First-principles data

TlAg₂AsCl₆ [R3, No. 146] by r2SCAN+rVV10 => energy of formation -0.81 eV/atom
BaFeCoAs2 [I-4m2] by r2SCAN meta-GGA => energy of formation -0.64 eV/atom
BaPd₂Sn [P6₃/mmc, No. 194] by r2SCAN meta-GGA => energy of formation -0.73 eV/atom
Be₂ZnH₆ [Ibam, No. 72] by r2SCAN meta-GGA => energy of formation -0.03 eV/atom